DFT results

transition-state theory on rev-vdW-DF2//r²SCAN+rVV10 gives the reaction O-H* + RuO4 → O-RuO3(OH)* at a full inhibitor layer of 2,2,6,6-tetramethyl-3,5-heptanedione (enol) (bound by Hthd + OH* → C11H19O2* + H2O; 1.4 per nm²), less one molecule per cell, on a-SiO2 with an OH site density of 4.1 sites/nm² (1.45 nm² periodic slab, gas held at 10 Pa) (remark: not checked against measurements; one patch of a glass that a learned potential made; the product can fall back, so it assumes a further step that takes 1 s; the slab has a lower form; with estimated vibrations) a common logarithm of the net per-site reaction rate in s⁻¹ at 150 °C, competition from other reactions ignored of -20.3, a common logarithm of the net per-site reaction rate in s⁻¹ at 250 °C, competition from other reactions ignored of -18.8 and a common logarithm of the net per-site reaction rate in s⁻¹ at 350 °C, competition from other reactions ignored of -17.7.
transition-state theory on optB88-vdW//r²SCAN+rVV10 predicts that the reaction MoCl5 → MoCl5* (between the inhibitors) at a full inhibitor layer of iodoethane (bound by EtI → C2H4* + I* + ½ H2; 2.7 per nm²) on clean W(110) (1.48 nm² periodic slab, gas held at 10 Pa) (remark: not checked against measurements; from a constrained structure, not a true saddle; the adsorbed precursor is ionized, so this holds only at about one per cell; the inhibitors move aside, over an unknown barrier; the product can fall back, so it assumes a further step that takes 1 s; the top may be a constrained point on the way into the layer; with estimated vibrations) has a common logarithm of the net per-site reaction rate in s⁻¹ at 250 °C, competition from other reactions ignored of 3.6, a common logarithm of the net per-site reaction rate in s⁻¹ at 400 °C, competition from other reactions ignored of 0.5 and a common logarithm of the net per-site reaction rate in s⁻¹ at 550 °C, competition from other reactions ignored of -2.3.
transition-state theory on rev-vdW-DF2//r²SCAN+rVV10 predicts that the reaction N-H* + Hf(NMe2)4 → N-Hf(NMe2)3* + HNMe2 (Hf(NMe2)4 = tetrakis(dimethylamido)hafnium) at a full inhibitor layer of butylamine (bound by BuNH2 → C4H11N*; 1.7 per nm²), less one molecule per cell, on NH2/NH-terminated amorphous Si3N4 (4.3 NH2/nm², 4.3 NH/nm²) (1.16 nm² periodic slab, gas held at 10 Pa) (remark: not checked against measurements; its edge-sharing tetrahedra may be unusually reactive; one patch of a glass that a learned potential made; the slab has a lower form; with estimated vibrations) has a common logarithm of the net per-site reaction rate in s⁻¹ at 150 °C, competition from other reactions ignored of 2.7, a common logarithm of the net per-site reaction rate in s⁻¹ at 250 °C, competition from other reactions ignored of 1.0 and a common logarithm of the net per-site reaction rate in s⁻¹ at 350 °C, competition from other reactions ignored of -0.2.
transition-state theory on r²SCAN+rVV10 gives the reaction [C5H14NSi]* + RuCp2 → C5H5* + [C5H14NSi]Ru(C5H5)* (RuCp2 = bis(cyclopentadienyl)ruthenium) at a full inhibitor layer of (dimethylamino)trimethylsilane (bound by SiMe3(NMe2) → SiC5H14N* + ½ H2; 1.9 per nm²) on bare Ru(0001) (1.57 nm² cell, gas at 10 Pa) (remark: not checked against measurements; from a constrained structure, not a true saddle; the final products' energy is unknown; with estimated vibrations) a common logarithm of the net per-site reaction rate in s⁻¹ at 150 °C, competition from other reactions ignored of -32.7, a common logarithm of the net per-site reaction rate in s⁻¹ at 250 °C, competition from other reactions ignored of -26.5 and a common logarithm of the net per-site reaction rate in s⁻¹ at 350 °C, competition from other reactions ignored of -22.3.
transition-state theory on r²SCAN+rVV10 predicts that the reaction [C6H13S]* + Hf(NMe2)4 → NMe2* + [C6H13S]Hf(NMe2)3 (Hf(NMe2)4 = tetrakis(dimethylamido)hafnium) at a full inhibitor layer of hexanethiol (bound by HexSH + OH* → C6H13S* + H2O; 4.2 per nm²), less one molecule per cell, on amorphous HfO2 with 6.7 OH per nm² (1.19 nm² cell, gas at 10 Pa) (remark: not checked against measurements; from a constrained structure, not a true saddle; in the adsorbed product the ligand only bridges to the surface; one patch of a glass that a learned potential made; the constraint may raise the top; the separated products may be too high; with estimated vibrations) has a common logarithm of the net per-site reaction rate in s⁻¹ at 150 °C, competition from other reactions ignored of -10.3, a common logarithm of the net per-site reaction rate in s⁻¹ at 250 °C, competition from other reactions ignored of -9.4 and a common logarithm of the net per-site reaction rate in s⁻¹ at 350 °C, competition from other reactions ignored of -8.8.
transition-state theory on ωB97M-V//r²SCAN+rVV10 gives the reaction PH2(tBu) → C4H10P* + H* (by P-H scission, with the H going to the surface's O; PH2(tBu) = (tert-butyl)phosphine) on a-Al2O3 with an OH site density of 7.2 sites/nm² (1.11 nm² periodic slab, gas held at 10 Pa) (remark: r2SCAN+rVV10 missed its lab check on sticking probabilities; a lower path may exist; one patch of a glass that a learned potential made; the product can fall back, so it assumes a further step that takes 1 s; the slab has a lower form) a common logarithm of the net per-site reaction rate in s⁻¹ at 150 °C, competition from other reactions ignored of -17.3, a common logarithm of the net per-site reaction rate in s⁻¹ at 250 °C, competition from other reactions ignored of -16.6, a common logarithm of the net per-site reaction rate in s⁻¹ at 350 °C, competition from other reactions ignored of -16.0 and a common logarithm of the net per-site reaction rate in s⁻¹ at 450 °C, competition from other reactions ignored of -15.6.
transition-state theory on HSE06-D3(BJ)//r²SCAN+rVV10 gives the reaction O-H* + Hf(MeCp)2Me(OMe) → O-Hf(MeCp)2Me* + MeOH (Hf(MeCp)2Me(OMe) = methoxo(methyl)bis(methylcyclopentadienyl)hafnium) on amorphous WO3 with 4.1 OH per nm² (a model of tungsten's native oxide) (1.46 nm² cell, gas at 10 Pa) (remark: r2SCAN+rVV10 missed its lab check on sticking probabilities; an upper limit; no saddle was found; one patch of a glass that a learned potential made) a common logarithm of the net per-site reaction rate in s⁻¹ at 150 °C, competition from other reactions ignored of 4.1, a common logarithm of the net per-site reaction rate in s⁻¹ at 250 °C, competition from other reactions ignored of 4.1, a common logarithm of the net per-site reaction rate in s⁻¹ at 350 °C, competition from other reactions ignored of 4.0 and a common logarithm of the net per-site reaction rate in s⁻¹ at 450 °C, competition from other reactions ignored of 4.0.